Computed values

Task: estimate the hybrid DFT (HSE06) result for KCuO2 (potassium cuprate(III)) (space group Cmcm, #63) (temperature: 300).
Answer: c-axis κl at T = 300 K obtained by solving the BTE at the HSE06 level 14.91 W/(m·K)

Task: estimate the DFT (LDA) result for Sc3MgC(111) (space group Pm-3m, #221).
Answer: γ_surf 1.7 J/m^2

Task: estimate the r²SCAN+rVV10, an upper bound result for Ge3P7Se3 (space group P21, #4).
Answer: E_nonpolar − E_polar 23.2 meV per atom

Task: estimate the r²SCAN+rVV10 result for the (0001) surface of TaAu2 (space group P6/mmm).
Answer: γ_surf 2.0 J/m^2

Q: What does DFT (r2SCAN) give for MgZrRhTl (space group F-43m, #216)?
A: The V/N is 18 Å^3/atom.

Q: What does r²SCAN with the coupling to phonons give for Mo19Si5 (space group Pmmm, #47) (spin-orbit: if heavy)?
A: The r2SCAN electronic specific heat coefficient γ, including any spin-orbit correction is 43.43 mJ/(mol K²).

Q: What does G0W0 from r²SCAN give for Ra4ZrTi2SnO12 (space group P63mc) (remark: or more)?
A: The maximum directional hole effective mass (G₀W₀) is 50 m_0.

Q: What does DFT (r2SCAN) give for Cu3AuH (space group Pm-3m, #221)?
A: The enthalpy of formation is 0.1 eV/atom.